Computed values

compound & system & method & remark & result \\
\hline
N dangling bond bonded to two Si near the interface between nitridated SiO$_{2}$ and Si$_{0.75}$Ge$_{0.25}$(110) coherently strained to Si & 0.3 Å into the amorphous SiO2 from interface 2, total charge 0, reaction: N-H + H′2 → N-H′ + HH′ & r2SCAN + transition-state theory with a kT/h prefactor & one path at one site in one model; the same calculation in HSE06 missed its lab check & log₁₀ of the forward reaction rate (s⁻¹) including zero-point energy at 125 °C -27.1; log₁₀ of the forward reaction rate (s⁻¹) including zero-point energy at 400 °C -10.5; log10 of the ZPE-corrected reverse rate constant in s⁻¹ at 125 °C -27.1; log10 of the ZPE-corrected reverse rate constant in s⁻¹ at 400 °C -10.5 \\
an O vacancy near the interface of amorphous SiO2 on β-Ga2O3(-201) & 5.1 Å into the amorphous SiO2 from interface 1, total charge 0, reaction: Si-Si + H2O → Si-OH + H-Si & HSE06 + transition-state theory with a kT/h prefactor & one path at one site in one model; an end point may not be fully relaxed; not checked against measurements & log₁₀ of the forward reaction rate (s⁻¹) including zero-point energy at 125 °C -1.1; log₁₀ of the forward reaction rate (s⁻¹) including zero-point energy at 400 °C 4.8; log10 of the ZPE-corrected reverse rate constant in s⁻¹ at 125 °C -18.5; log10 of the ZPE-corrected reverse rate constant in s⁻¹ at 400 °C -5.5 \\
an O vacancy near the interface of GeO2 on Ge(001) & 1.9 Å into the amorphous GeO2 from interface 1, total charge 0, reaction: Ge-Ge + HF → Ge-F + H-Ge & RPBE + transition-state theory with a kT/h prefactor & one path at one site in one model; an end point may not be fully relaxed; not checked against measurements & log₁₀ of the forward reaction rate (s⁻¹) including zero-point energy at 125 °C -4.9; log₁₀ of the forward reaction rate (s⁻¹) including zero-point energy at 400 °C 2.6 \\
N vacancy near the pseudomorphic Al$_{0.25}$Ga$_{0.75}$N/GaN(0001) interface & 6.0 Å into the Al0.25Ga0.75N from interface 1, the Ga face, (0001), of GaN against Al0.25Ga0.75N, total charge +2, reaction: H in the N vacancy → the vacancy + H on a nearby anion & HISS + transition-state theory with a kT/h prefactor & one path at one site in one model; not checked against measurements & log₁₀ of the forward reaction rate (s⁻¹) including zero-point energy at 125 °C -19.0; log₁₀ of the forward reaction rate (s⁻¹) including zero-point energy at 400 °C -5.8; log10 of the ZPE-corrected reverse rate constant in s⁻¹ at 125 °C 2.6; log10 of the ZPE-corrected reverse rate constant in s⁻¹ at 400 °C 7.0 \\
model 3 of the (Si2O)≡Si• dangling bond near the Si(001)/SiO$_{2}$ interface & 0.7 Å into the Si from interface 2, total charge +1, reaction: Si-H + H in a bond of the channel → bare Si + H2 & HISS + transition-state theory with a kT/h prefactor & one path at one site in one model; the H2 is bound to the site; the same calculation in HSE06 missed its lab check & log₁₀ of the forward reaction rate (s⁻¹) including zero-point energy at 125 °C -2.4; log₁₀ of the forward reaction rate (s⁻¹) including zero-point energy at 400 °C 4.1; log10 of the ZPE-corrected reverse rate constant in s⁻¹ at 125 °C 3.1; log10 of the ZPE-corrected reverse rate constant in s⁻¹ at 400 °C 7.4 \\
a Ga dangling bond (backed by three N) near the interface of SiO2 on the polar faces of Al0.25Ga0.75N & 0.6 Å into the Al0.25Ga0.75N from interface 1, the metal face, (0001), of Al0.25Ga0.75N against SiO2, total charge 0, reaction: among the atoms of Ga-H + H2O, a step that breaks Ga-H and O-H and forms Ga-O and H-H & HISS + transition-state theory with a kT/h prefactor & one path at one site in one model; a more direct path may be much lower; not checked against measurements & log₁₀ of the forward reaction rate (s⁻¹) including zero-point energy at 125 °C -2.6; log₁₀ of the forward reaction rate (s⁻¹) including zero-point energy at 400 °C 4.0 \\
Si-centred dangling bond with mixed Si₂Ge back-bonding in HfO$_{2}$/SiO$_{2}$/Si$_{0.5}$Ge$_{0.5}$(001) strained to Si & 0.5 Å into the Si0.5Ge0.5 from interface 1, the upper (001) face of Si0.5Ge0.5 against SiO2, total charge 0, reaction: Si-H → bare Si + H in a nearby bond & HSE06 + transition-state theory with a kT/h prefactor & one path at one site in one model; this method missed its lab check & log₁₀ of the forward reaction rate (s⁻¹) including zero-point energy at 125 °C -18.3; log₁₀ of the forward reaction rate (s⁻¹) including zero-point energy at 400 °C -5.3 \\
a regular Hf-O bond near the interface of HfO2 on Ge(001) & 1.8 Å into the amorphous HfO2 from interface 1, the upper (001) face of Ge against HfO2, total charge 0, reaction: among the atoms of Hf-O + H2O, a step that breaks Ge-Ge, O-Hf, O-Hf, Hf-O and O-H and forms Ge-O, Hf-O, Hf-O and O-H & r2SCAN + transition-state theory with a kT/h prefactor & one path at one site in one model; a more direct path may be much lower; an end point may not be fully relaxed; the path dips below its start; r2SCAN's zero-point terms may not suit the hybrids; not checked against measurements & log₁₀ of the forward reaction rate (s⁻¹) including zero-point energy at 125 °C -5.1; log₁₀ of the forward reaction rate (s⁻¹) including zero-point energy at 400 °C 2.5 \\
a Si dangling bond (backed by two Si and one O) near the interface of HfSiO4 on Si(001) & 0.7 Å into the Si from interface 1, the upper (001) face of Si against HfSiO4, total charge 0, reaction: Si• + HF → Si-F + H & HSE06 + transition-state theory with a kT/h prefactor & one path at one site in one model; the released atom ends up bonded, not free; not checked against measurements & log₁₀ of the forward reaction rate (s⁻¹) including zero-point energy at 125 °C 2.1; log₁₀ of the forward reaction rate (s⁻¹) including zero-point energy at 400 °C 6.7; log10 of the ZPE-corrected reverse rate constant in s⁻¹ at 125 °C -9.2; log10 of the ZPE-corrected reverse rate constant in s⁻¹ at 400 °C 0.1 \\
dangling bond of As3≡Ga• type near the In$_{0.5}$Ga$_{0.5}$As(110)/Al$_{2}$O$_{3}$ interface & 1.2 Å into the In0.5Ga0.5As from interface 1, the upper (110) face of In0.5Ga0.5As against Al2O3, total charge 0, reaction: Ga-H + H′2 → Ga-H′ + HH′ & RPBE + transition-state theory with a kT/h prefactor & one path at one site in one model; not checked against measurements & log₁₀ of the forward reaction rate (s⁻¹) including zero-point energy at 125 °C 4.0; log₁₀ of the forward reaction rate (s⁻¹) including zero-point energy at 400 °C 7.9; log10 of the ZPE-corrected reverse rate constant in s⁻¹ at 125 °C -3.2; log10 of the ZPE-corrected reverse rate constant in s⁻¹ at 400 °C 3.6 \\
As dangling bond (backed by three Ga) near the interface of HfO$_{2}$ on GaAs(110) & 1.3 Å into the GaAs from interface 1, the upper (110) face of GaAs against HfO2, total charge +1, reaction: As-H + H on an anion → bare As + H2 & r2SCAN + transition-state theory with a kT/h prefactor & one path at one site in one model; HSE06 and r2SCAN have different tops; not checked against measurements & log₁₀ of the forward reaction rate (s⁻¹) including zero-point energy at 125 °C -4.7; log₁₀ of the forward reaction rate (s⁻¹) including zero-point energy at 400 °C 2.7 \\
a Si dangling bond (backed by three C) near the interface of SiO2 on 4H-SiC(1-100) & 0.2 Å into the 4H-SiC from interface 1, total charge 0, reaction: Si• + H2O → Si-OH + H & RPBE + transition-state theory with a kT/h prefactor & one path at one site in one model; not checked against measurements & log₁₀ of the forward reaction rate (s⁻¹) including zero-point energy at 125 °C 0.0; log₁₀ of the forward reaction rate (s⁻¹) including zero-point energy at 400 °C 5.5 \\
an N dangling bond (backed by two Si and one Ga) near the interface of Si3N4 on the polar faces of Al0.25Ga0.75N & 1.4 Å into the amorphous Si3N4 from interface 1, the metal face, (0001), of Al0.25Ga0.75N against Si3N4, total charge 0, reaction: N-H + H′2 → N-H′ + HH′ & RPBE + transition-state theory with a kT/h prefactor & one path at one site in one model; more than one step, with one saddle converged; not checked against measurements & log₁₀ of the forward reaction rate (s⁻¹) including zero-point energy at 125 °C -5.9; log₁₀ of the forward reaction rate (s⁻¹) including zero-point energy at 400 °C 2.0; log10 of the ZPE-corrected reverse rate constant in s⁻¹ at 125 °C -5.9; log10 of the ZPE-corrected reverse rate constant in s⁻¹ at 400 °C 2.0 \\
a Ge dangling bond (backed by two Si and one Ge) near the interface of SiO2 on relaxed Si0.5Ge0.5(001) & 1.4 Å into the Si0.5Ge0.5 from interface 1, total charge 0, reaction: Ge• + H2O → Ge-OH + H & LC-ωPBE + transition-state theory with a kT/h prefactor & one path at one site in one model; the released atom ends up bonded, not free; not checked against measurements & log₁₀ of the forward reaction rate (s⁻¹) including zero-point energy at 125 °C -6.1; log₁₀ of the forward reaction rate (s⁻¹) including zero-point energy at 400 °C 1.9; log10 of the ZPE-corrected reverse rate constant in s⁻¹ at 125 °C 1.3; log10 of the ZPE-corrected reverse rate constant in s⁻¹ at 400 °C 6.3 \\
V_O near the a-SiO$_{2}$/1L-MoS$_{2}$ interface & 8.0 Å into the amorphous SiO2 from interface 1, total charge 0, reaction: Si-Si + H2O → Si-OH + H-Si & HISS + transition-state theory with a kT/h prefactor & one path at one site in one model; may include a change elsewhere in the stack; not checked against measurements & log₁₀ of the forward reaction rate (s⁻¹) including zero-point energy at 125 °C 1.0; log₁₀ of the forward reaction rate (s⁻¹) including zero-point energy at 400 °C 6.1; log10 of the ZPE-corrected reverse rate constant in s⁻¹ at 125 °C -29.3; log10 of the ZPE-corrected reverse rate constant in s⁻¹ at 400 °C -11.8 \\
regular Sn-O bond near the interface of amorphous SiO2 on rutile SnO2(101) & 0.8 Å into the rutile SnO2 from interface 1, total charge 0, reaction: Sn-O + H2 → Sn-H + H-O & RPBE + transition-state theory with a kT/h prefactor & one path at one site in one model; the bonds that change differ from those named; not checked against measurements & log₁₀ of the forward reaction rate (s⁻¹) including zero-point energy at 125 °C 7.8; log₁₀ of the forward reaction rate (s⁻¹) including zero-point energy at 400 °C 10.1; log10 of the ZPE-corrected reverse rate constant in s⁻¹ at 125 °C -5.5; log10 of the ZPE-corrected reverse rate constant in s⁻¹ at 400 °C 2.3 \\